Calculated properties

At the HSE06 level, interstitial H atom in the vicinity of the a-HfO2/a-InGa3Zn2O8 interface (on the a-InGa3Zn2O8 side, 0.2 Å from interface 1, bonds: 1 O at charge +1, 1 Hf and 1 Zn at charge -1) (remark: one site in one model; this method missed its lab check) shows a defect effective U parameter centered on charge state 0 of -3.74 eV.